DFT-PBEsol gives tetragonal Hg3WN4 in I-42m, tetragonal (+1% [001] uniaxial strain) a volume of 16 Å³/atom.
PET-OMat-S (machine-learned potential) gives monoclinic Ni2AgCu5 in C2/m, monoclinic ((010) in-plane biaxial strain of -1%) a volume of 12 Å³/atom.
r2SCAN+rVV10 predicts that monoclinic Re2MoTe6 in C2/m, monoclinic has a density of 9.053 g/cm³, a mean distance to the nearest neighbour of 2.658 Å, a lattice constant a of 17.49 Å, a lattice constant b of 3.462 Å, a lattice constant c of 8.168 Å and a β of the conventional cell of 113.8 °.
M08-SO gives cubic beryllium telluride in F-43m, cubic a calculated band gap of 4.3 eV. Experimentally, it has a band gap of 2.8 eV (zinc blende, 300 K, indirect, optical reflection).